First-principles data

the monoclinic ordered PbS0.25Te0.75 (100) surface in C2/m (21.8 Å slab) was studied in DFT (PBEsol), where its ionization energy equals 5.12 eV.
Within r²SCAN+D3(BJ), a two-dimensional crystal of orthorhombic TiS3 (titanium trisulfide) in Cmcm (2L) is found to have an electron effective mass of 0.63 electron masses.
Within r²SCAN+SOC, the hexagonal MgScPt (10-10) surface in P-62m (18.4 Å slab) (remark: doubtful: it includes the strain energy of another functional's geometry) is found to have a surface energy of 1.32 J/m².
Within r2SCAN meta-GGA, orthorhombic Ni4CuRhAl8 in Cmmm is found to have a density of 5.405 g/cm³, a mean distance to the nearest neighbour of 2.533 Å, a lattice constant a of 3.912 Å, a lattice constant b of 24.78 Å, a lattice constant c of 3.911 Å and a mean distance from Cu to its 14 nearest neighbours of 2.675 Å.
Hf3TaNi2 in Fmm2 was studied in r²SCAN+rVV10, where its density of states within about 0.2 eV of the Fermi level equals 0.816 states/eV per atom.
Within r²SCAN+SOC, tetragonal Ta5Nb4Ru in P4/mmm is found to have a density of states within about 0.2 eV of the Fermi level of 1.045 states/eV per atom.
tetragonal Mg2CdHg5S8 in I-42m was studied in vdW-DF2, where its formation energy equals -0.55 eV per atom.
Within HISS, a neutral Pr monovacancy in rhombohedral Ba2PrSbO6 in R-3 (supercell size: 40 atoms) (remark: doubtful) is found to have a calculated widest gap near the Fermi level of 3.498 eV.
A neutral Zn-on-Nb antisite in tetragonal Nb2Rh9Zn in P4/mmm (48 atoms per supercell, pure elements as reference) was studied in HSE06 hybrid DFT (remark: doubtful: it includes the strain energy of another functional's geometry), where its formation energy equals 2.18 eV.
Within DFT (PBEsol), Zr3In2Al in P4/mmm is found to have a density of states within about 0.4 eV of the Fermi level of 0.707 states/eV per atom.
Within r²SCAN+rVV10, a N-on-O substitution in hexagonal La4MnOS6 in P63mc (1 out of 4) (remark: not the ground state) is found to have a net spin moment of the cell of 19 μB and a largest spin moment on one atom of 4.357 μB.
Within WC, the triclinic Pd13Si2 (010) surface in P-1 (12.0 Å slab) is found to have a calculated band gap of 0.00 eV.
Within r2SCAN meta-GGA, the tetragonal BaIn2Ga2 (100) surface in I4/mmm (9.5 Å slab) is found to have a work function of 3.72 eV.
Within HSE06+D3, a sheet of C3NH5Br in P-1 (2 layers) (remark: doubtful) is found to have an electron effective mass of 2.16 electron masses.
Within HSE06 hybrid DFT, the rhombohedral ordered ZnSe0.6Te0.4 (11-20) surface in R3m (6.2 Å slab) is found to have a calculated band gap of 2.72 eV.
The (100) surface of Zn5S2SeTe2 in I-4m2 (8.1 Å film) was studied in DFT (PBEsol), where its ionization energy equals 5.15 eV.